Simulation summary

formula & symmetry & case & functional & calculated E_gap [eV] \\
\hline
V-Mo compound V₁₀Mo & #12 & (001) surface plane, 11.2 Å thick & HSE06 & 0.00 \\